{"formula": "Ga dangling bond (backed by two As and one O) with added NH2 near the interface of Al2O3 on cation-terminated In0.5Ga0.5As(001)", "case": "In0.5Ga0.5As side of interface 2 with Al2O3 (lower In0.5Ga0.5As(001) face, cation-terminated), distance 0.3 Å", "xc": "r²SCAN", "remark": "one site in one model; shallow levels aren't counted; a lower structure may be missing; the passivant also bonds to other atoms", "charge state stable throughout the band gap of In0.5Ga0.5As [e]": 0.00}